SevenNet-l3i5 (machine-learned potential) gives Cu3Zn2Sb (P-3m1) a lowest optical phonon at the zone centre (negative if imaginary) of 66.97 cm⁻¹.
PET-MAD-S 1.6 (machine-learned potential) predicts that Ti2Rh (I4/mmm) has a lowest optical phonon at the zone centre (negative if imaginary) of 184.7 cm⁻¹.
DFT-PBEsol gives AlBN2 (R3m) (external pressure of 6 GPa) a lowest optical phonon at the zone centre (negative if imaginary) of 299.9 cm⁻¹, a mean lattice thermal conductivity at 300 K of 48.38 W/(m K), a lattice thermal conductivity across the c axis at 300 K of 45.46 W/(m K) and a mean lattice thermal conductivity at 300 K with a single isotope of each element of 49.17 W/(m K).
hybrid DFT (HSE06) predicts that Na2YLiI5Br (P1) has a lowest optical phonon at the zone centre (negative if imaginary) of 30.78 cm⁻¹.
DFT (r2SCAN) gives NaPtPS4 (I4/mcm) (external pressure of 0.5 GPa) a lowest optical phonon at the zone centre (negative if imaginary) of 58.44 cm⁻¹, a mean electronic relative permittivity of 5.086 and a long-wavelength refractive index (mean over directions) of 2.255.
PET-OMAD-S (machine-learned potential) gives trirubidium arsenide (Fm-3m) a lowest optical phonon at the zone centre (negative if imaginary) of 50.25 cm⁻¹.
DFT-PBEsol predicts that Ga5Al3Sb4As4 (Amm2) (uniaxial [100] strain of -3%) has a lowest optical phonon at the zone centre (negative if imaginary) of 45.35 cm⁻¹.
DFT-PBEsol gives BaAs3 (C2/m) (+1.6% biaxial strain in the (001) plane) a lowest optical phonon at the zone centre (negative if imaginary) of 46.14 cm⁻¹.